Computed values

ferroelectric orthorhombic (Pca2_1) Hf$_{0.5}$Zr$_{0.5}$O$_2$(111) sandwiched between short-circuited Ir(111) electrodes, 6 cation planes thick, ordered alloy, fcc Ir strained to fit the film, abrupt single-domain model, polarization counted from cubic fluorite, polarized from bottom to top, with one O vacancy just under cation plane 2 from the bottom (by its place in the cubic fluorite), on a site that is threefold in the bulk, one per 45 Å², neutral cell
functional: PBEsol on r2SCAN+rVV10 geometries
remark: not checked against measurements; includes a local reversal of the film's polarization; the defect may be spread over several sites
ΔE$_{vac}$ (ref. O$_2$, 0 K, uncorrected): 4.26 eV

short-circuited Al(111)/wurtzite AlN(0001)/Al(111) capacitor, 8 cation planes thick, fcc Al strained to fit the film, abrupt single-domain model, polarized from bottom to top, with one N vacancy in the layer of cation plane 3 from the bottom, one per 58 Å², neutral cell
functional: LDA on r2SCAN+rVV10 geometries
remark: not checked against measurements; an electrode reconstructed
ΔE$_{vac}$ (ref. N$_2$, 0 K, uncorrected): 5.63 eV